First-principles data

We ran B3LYP-D4/C-PCM on TiF3-OSi(OH)3 in an aqueous medium (prior to attack on the bond marked by the dash) and found that its Ti-O distance (bond to the leaving group) is 1.760 Å.
We ran B3LYP-D4/C-PCM on the acid-hydrolysis transition state for the Ti-O bond of Ti(OH)3-OTi(OH)3 (TiO2 cluster) with H3O⁺ in water (6 further explicit waters, etchant at 1 mol/L, hydrolysis; at this point: Ti-O breaks) and found that its Ti-O distance (bond to the leaving group) is 2.967 Å and its magnitude of the imaginary frequency is 53 cm-1.